{"formula": "ordered Mg0.75Zn0.25O", "sg": "#12", "case": "biaxially strained by -3.6% in the (001) plane", "xc": "vdW-DF-C09", "m_e* [m0]": 0.32}
{"formula": "double perovskite BiCuCs2Cl6", "sg": "#225", "case": "P = 4 GPa", "xc": "PBE+D3", "m_e* [m0]": 0.38}
{"formula": "HfOS", "sg": "P213", "case": "+1.5% biaxial strain in the (001) plane, other dimensions held", "xc": "DFT (PBEsol)", "m_e* [m0]": 0.91}
{"formula": "ordered ZnS0.5Se0.5", "sg": "#160", "case": "P = 2 GPa", "xc": "DFT (PBEsol)", "m_e* [m0]": 0.14}